VFe2Co [F-43m, No. 216] | DFT (r2SCAN) | interband ε2 (3 eV): 29 | interband ε2 (5 eV): 7.1
La6As2PTe3 [C2/m, No. 12] | r²SCAN+rVV10 | interband ε2 (0.5 eV): 12 | interband ε2 (0.75 eV): 11 | interband ε2 (1 eV): 5.5 | interband ε2 (1.25 eV): 2.3 | interband ε2 (1.5 eV): 1.3 | interband ε2 (2 eV): 1.6
YNi3Si [P4mm, No. 99] | DFT (r2SCAN) | interband ε2 (0.5 eV): 68 | interband ε2 (0.75 eV): 62 | interband ε2 (1 eV): 44 | interband ε2 (1.25 eV): 32 | interband ε2 (1.5 eV): 25 | interband ε2 (2 eV): 19
ZrRh2Ir [P4/mmm, No. 123] | DFT (r2SCAN) | interband ε2 (3 eV): 21 | interband ε2 (5 eV): 11